B1 ZnO by r²SCAN -> E_f -1.53 eV/atom [observed: ZnO (wurtzite, P63mc): formation enthalpy = -83.2 kcal/mol]
Au3NbTe4 (space group P2/m, monoclinic) by r2SCAN+rVV10 -> E_f -0.06 eV/atom
Fe3Pt2 (space group I4/mmm, tetragonal) by r²SCAN -> E_f -0.26 eV/atom
MgMnGe2O6 (space group R3, rhombohedral) by r2SCAN+U -> E_f -2.13 eV/atom
AgCuSiTe3 (space group Cc, monoclinic) by r2SCANh -> E_f -0.14 eV/atom
AgHg2AlSe4 (space group I-42m, tetragonal) by HSE06+D3 -> E_f -0.49 eV/atom
W4Re3CN2 (space group P3m1, trigonal) by r²SCAN -> E_f -0.22 eV/atom
MgGe2P2Cl2 (space group R-3m, rhombohedral) by r2SCAN+rVV10 -> E_f -0.95 eV/atom
Si5P6H2 (space group I-43m, cubic) by r²SCAN -> E_f -0.14 eV/atom
Na11Ca2Sc2As3 (space group P-3m1) by r²SCAN -> E_f -0.50 eV/atom
Li2Ga3AlAs2Te4 (space group P-4m2, tetragonal) by r2SCAN+rVV10 -> E_f -0.63 eV/atom
BeRe2O8 (space group C2/m, monoclinic) by vdW-DF3-opt2 -> E_f -1.85 eV/atom
HfNb2ON4 (space group Cmc21, orthorhombic) by r²SCAN -> E_f -1.69 eV/atom
BaGe2Te5 (space group P1, triclinic) by r2SCAN+rVV10 -> E_f -0.55 eV/atom
Pt5ZnAs (space group P4/mmm) by r²SCAN -> E_f -0.36 eV/atom
Zn8CrSn3O2N10 (space group Pc, monoclinic) by r²SCAN -> E_f -0.37 eV/atom
CaNi2O4 (space group Pnma) by r2SCAN+U -> E_f -1.67 eV/atom
SrGa2Si2As2 (space group R-3m, rhombohedral) by r2SCAN+rVV10 -> E_f -0.54 eV/atom
BiVO4 (space group P21/c, monoclinic) by r2SCAN+U -> E_f -2.03 eV/atom
ErIn2Ga4 (space group Cmmm, orthorhombic) by r²SCAN -> E_f -0.24 eV/atom
K2InGaSn4 (space group P212121, orthorhombic) by r2SCAN+rVV10 -> E_f -0.27 eV/atom
In2TeSe4 (space group I4/m, tetragonal) by r2SCAN+rVV10 -> E_f -0.49 eV/atom
Cs2Cu2SiTe4 (space group Ibam, orthorhombic) by HSE -> E_f -0.61 eV/atom
CuB6AsSe (space group Pmna, orthorhombic) by r²SCAN -> E_f -0.04 eV/atom
Nb6Bi (space group P4/nmm) by r²SCAN -> E_f 0.00 eV/atom
BiInSi2Te6 (space group P312, trigonal) by r2SCAN+rVV10 -> E_f -0.26 eV/atom
MgBe4S5 (space group P21, monoclinic) by r2SCAN+rVV10 -> E_f -1.28 eV/atom
Li4LaTe4 (space group P-3m1, trigonal) by r2SCAN+D4 -> E_f -1.19 eV/atom
SrCoN (space group Cmcm, orthorhombic) by r²SCAN -> E_f -0.56 eV/atom
Nd2PdPtO5 (space group P41) by r²SCAN -> E_f -2.34 eV/atom
HgHfF6 (space group R-3, rhombohedral) by r²SCAN -> E_f -3.11 eV/atom
MgZrRhGa (space group F-43m, cubic) by r²SCAN -> E_f -0.59 eV/atom